DFT results

HSE06 predicts that Si₂CSn (space group Fmm2) has a calculated energy gap of 0.47 eV.

r2SCAN predicts that iron replacing zirconium in ZrS (space group P4/nmm) (1 of 16 replaced) (remark: doubtful) has a total spin magnetic moment of the cell of 2.495 μB.

HSE06 predicts that a film, in (100) orientation, of RuZn₃ (around 7 angstroms thick, outermost zinc swapped out for lithium) has a magnetization M of 0.22 μB/atom.

r2SCAN gives platinum replacing gold (6-fold site) in Au₇ZnIn₂Sb₂ (space group Fmmm) (1 of 14 replaced) a N(E) within ~0.4 eV of E_F of 0.341 states/eV per atom.

HSE06 predicts that Ga₂Al₃P₅(100) (space group C2) (4.3 Å thin film) has an electron affinity of 4.35 eV.

HSE06 predicts that a neutral hydrogen interstitial defect in ZrTa₂ (space group Fd3̄m) (24-atom supercell) has a N(E) within ~0.4 eV of E_F of 1.481 states/eV per atom.

r2SCAN predicts that chlorine replacing tellurium (site 1 of 4) in HgZn₃Te₄ (space group Pm) (1 of 16 replaced) has a cell parameter a of 7.217 Å, a unit cell dimension b of 4.407 Å, a unit cell dimension c of 7.721 Å, an average distance from the dopant site to its 4 nearest neighbors of 3.010 Å and a volumetric strain based on volume per atom of 1.676 %.

r2SCAN gives La₂WN₄(001) (space group Fddd) (9.8 Å thin film) a calculated energy gap of 1.62 eV.

PET-OMAD-S (machine-learned potential) gives sulfur replacing phosphorus (site 3 of 7) in Ga₆Al₂NP₇ (space group R3m) (1 of 21 replaced) a substitution energy E_sub of -0.52 eV.

r2SCAN gives NbIr₄Al₅(110) (space group P4/mmm) (4.2 Å thin film) a surface energy σ of 2.18 J/m2.

LDA gives chromium replacing lead (6-fold site) in minium (Pb₃O₄) (1 of 12 replaced) a total spin magnetic moment of the cell of 2 μB and a maximum atom-resolved spin moment of 1.877 μB.

r²SCAN+SOC gives the (110) surface of TiV4Pt5 (space group P4/mmm) (7.6 Å film) an E_vac − E_F of 4.66 eV.